First-principles data

PET-OMAD-S+D3(BJ) (machine-learned potential) run on AsSBr in P2₁/m, #11, two-dimensional (2D) nanosheet, 1-layer finished: heat of formation = -0.4 eV per atom